DFT results

At the GGA-PBEsol level, Pt incorporated on the Cd sublattice (PtCd) in stannite-type Cu2CdGeTe4 (1 in 4) shows a calculated energy separation between the highest filled and lowest empty states of 0.000 eV.
According to HSE, a neutral In vacancy defect (VIn) in diindium trisulfide (In2S3) (space group Cm) (35-atom cell) has a calculated energy separation between the highest filled and lowest empty states of 1.022 eV, a total spin moment m_s of the cell of 1 μB and a largest local spin magnetic moment μ_spin of 0.413 μB.
According to DD-RSH-CAM, the neutral Cl self-interstitial (Cl_i) in Fr2AgSbCl6 (space group Fm-3m) (30-atom cell) has a calculated energy separation between the highest filled and lowest empty states of 2.219 eV, a total spin moment m_s of the cell of 1 μB and a largest local spin magnetic moment μ_spin of 0.618 μB.
At the r²SCAN level, a neutral Se vacancy defect (VSe) in Sn2SSe2Te (space group C2/m) (24-atom cell) shows a calculated energy separation between the highest filled and lowest empty states of 0.000 eV.
According to r²SCAN, a neutral Cl vacancy in CsCrVCl6 (space group P312) (27-atom cell) has a calculated energy separation between the highest filled and lowest empty states of 0.472 eV.
According to HSE, copper(II) metasilicate (CuSiO3) (space group P21/m) (remark: not the ground state) has a calculated energy separation between the highest filled and lowest empty states of 3.850 eV and a largest local spin magnetic moment μ_spin of 0.752 μB.
According to HSE, a neutral Ge vacancy defect (VGe) (site 1 of 2) in GeSi7 (space group R3m) (48-atom cell) has a calculated energy separation between the highest filled and lowest empty states of 0.000 eV.
At the DFT-LDA level, Hg incorporated on the In sublattice (HgIn) (site 3 of 5) in In5Ga2P3Sb4 (space group Cm) (1 in 15) shows a calculated energy separation between the highest filled and lowest empty states of 0.000 eV.
At the MS-B86bl level, the neutral Ba self-interstitial (Ba_i) in BaSrAg2P2 (space group P-3m1) (24-atom cell) shows a calculated energy separation between the highest filled and lowest empty states of 0.000 eV.
At the r²SCAN level, Cu4Zn2Sn2SeS7 (space group Cm) (middle pair) shows a calculated energy separation between the highest filled and lowest empty states of 0.322 eV.
According to HSE, vanadium incorporated on the Ti sublattice in gadolinium titanate (Gd2Ti2O7) (space group Fd-3m) (1 in 8) has a calculated energy separation between the highest filled and lowest empty states of 2.952 eV, a total spin moment m_s of the cell of 57 μB and a largest local spin magnetic moment μ_spin of 6.906 μB.
At the GGA-PBEsol level, Al incorporated on the Hg sublattice (AlHg) (site 1 of 2) in Hg2SnGeAs4 (space group I-4) (1 in 8) shows a calculated energy separation between the highest filled and lowest empty states of 0.000 eV.